First-principles data

When Zn2SiO4 (I-42d) is calculated with DFT-r2SCAN, the ρ is 4.67 g cm⁻³, the energy above the convex hull of competing phases is 16 meV atom⁻¹ and the cohesive energy per atom is 4.96 eV/atom. In experiments on Zn2SiO4 (willemite, R-3), the density is 4 g/cm³ (specific gravity of mineral).

We ran DFT-r2SCAN on LiNiN (Pmc21) and found that its ρ is 3.46 g cm⁻³ and its cohesive energy per atom is 3.79 eV/atom.

When manganese disilicide (MnSi2) (P4/mmm) is calculated with OFR2, the ρ is 4.82 g cm⁻³ and the total DOS at the Fermi energy is 0.43 per eV per atom. Measurements on MnSi2 (phase not stated) find a density of 5.24 g/cm³ (286 K).

When InAuZr (F-43m) is calculated with r2SCAN+rVV10, the ρ is 10.01 g cm⁻³, the energy above the convex hull of competing phases is -53 meV atom⁻¹ and the cohesive energy per atom is 4.75 eV/atom.

When ordered Mg0.5Zn0.5SnO3 (R3) is calculated with DFT-r2SCAN, the ρ is 6.28 g cm⁻³, the energy above the convex hull of competing phases is 26 meV atom⁻¹ and the cohesive energy per atom is 4.70 eV/atom.

We ran DFT-r2SCAN on In2Rh3Hf2 (R3m) and found that its ρ is 11.54 g cm⁻³, its energy above the convex hull of competing phases is 20 meV atom⁻¹, its cohesive energy per atom is 5.62 eV/atom and its total DOS at the Fermi energy is 0.63 per eV per atom.

We ran DFT-r2SCAN on Ga3Ni2Ge (R3m) and found that its ρ is 7.46 g cm⁻³, its energy above the convex hull of competing phases is 57 meV atom⁻¹, its cohesive energy per atom is 3.92 eV/atom and its total DOS at the Fermi energy is 0.35 per eV per atom.

When Os3Re (P63/mmc) is calculated with DFT-r2SCAN, the ρ is 22.20 g cm⁻³, the energy above the convex hull of competing phases is -26 meV atom⁻¹, the cohesive energy per atom is 8.07 eV/atom and the total DOS at the Fermi energy is 0.55 per eV per atom.